Computed values

| compound | space group | functional | remark | highest zone-center phonon [cm⁻¹] |
|---|---|---|---|---|
| MnAsSiO | Pmma | PET-OMat-S (machine-learned potential) | not the ground state; doubtful: it relaxed to a cell whose proportions differ from the given one's by over 8%; without LO-TO splitting | 394 |